Simulation summary

We ran r²SCAN with a full core hole on an O atom (of a hydroxyl; neighbours Zn at 2.09 Å (which has 4 O), Ga at 2.11 Å (5 O), In at 2.15 Å (5 O); H at 0.993 Å; 0.99 Å from the defect) at interstitial H (charge +1; as a hydroxyl; nearest metals Zn at 2.5 Å, In at 2.6 Å, Zn at 2.6 Å, Ga at 2.7 Å and Zn at 2.9 Å) in amorphous InGaZnO4 of low density (5.53 g/cm³) (1 eV broadening, energy scale calibrated to ZnO's measured peak) (remark: such values missed their lab check; a learned potential made the glass; the structure isn't a minimum in HSE06; includes a lasting rearrangement of the glass) and found that its onset of the O K-edge absorption (where the cross-section reaches 0.25 Mb) is 533.40 eV, its centroid of the O K-edge absorption (over 528 to 548 eV) is 539.55 eV, its peak energy of the O K-edge absorption (1st of 3 peaks) is 534.7 eV, its peak energy of the O K-edge absorption (2nd of 3 peaks) is 538.1 eV and its peak energy of the O K-edge absorption (3rd of 3 peaks) is 541.4 eV.